Simulation summary

formula & system & theory & remark & result \\
\hline
amorphous HfO$_{2}$ with 6.7 OH per 100 Å² of surface & reaction O-H* + Hf(NMe2)4 → O-Hf(NMe2)3* + HNMe2 (Hf(NMe2)4 = tetrakis(dimethylamido)hafnium) at a full inhibitor layer of ethanol (bound by EtOH + OH* → C2H5O* + H2O; 5.9 per nm²), 1.19 nm² surface unit cell & ωB97M-V//r²SCAN+rVV10 & not checked against measurements; a lower path may exist; from a constrained structure, not a true saddle; one patch of a glass that a learned potential made & ΔE‡ relative to the separated reactants 2.90 eV; barrier height measured from the adsorbed state 3.87 eV; ΔE$_{TS}$ = E$_{TS}$(with inhibitor) − E$_{TS}$(without inhibitor), best site on each surface 5.03 eV \\
CF$_{3}$C(O)$_{2}$CHC(O)CF(O)O* dissociation to CF$_{3}$C(O)$_{2}$CHC(O)CFO* + O* at the (111) surface of copper & - & rev-vdW-DF2 & this method missed its lab check & E$_{a}$ from the adsorbed reactant 0.16 eV \\
Ge-doped GaAs (F-43m, 3.4×10²⁰ cm⁻³, 1.56% of As sites substituted) & periodic dopants in charge state q = 0, undoped lattice parameters from r2SCAN & r2SCAN meta-GGA & not checked against measurements & calculated lattice-strain component of ΔE$_{g}$ upon doping -0.002 eV \\
freestanding (100)-oriented antipolar Pbca ZrO$_{2}$ thin film with a thickness of 6 cation layers & orientation given for a 10.1 × 5.3 × 5.1 Å bulk cell, excess oxygen bound as peroxide, 1 O per 27 Å² cell on each surface & r²SCAN+rVV10 & not checked against measurements & surface stress component parallel to the 5.08 Å lattice vector (positive = tensile) 3.50 N/m; tension-positive surface stress at right angles to the cell's 5.08 Å side 3.80 N/m; absolute shear surface stress along the 5.08 Å lattice vector 0.01 N/m \\